Computed values

At the PBEsol level, As substituting for Ge in CaGaGe in P63/mmc (1 in 12) shows a length of lattice vector a of 4.222 Å, a c of 16.91 Å, an average bond length at the dopant site (3 nearest neighbors) of 2.591 Å and a ΔV/V (per-atom volumes) of 0.294 %.